crystal & case & method & substitution energy [eV] \\
\hline
β-HgS & Hg-site As (AsHg), substitution level 1/27 & r2SCAN+D3(BJ)-ATM & 1.65 \\